DFT results

Formula	Space group	Case	Theory	Remark	Highest Γ-point phonon frequency [cm^-1]
MoTiN2	P-6m2	on the lattice of HfTiN2	MACE-MPA-0 (machine-learned potential)	without LO-TO splitting	420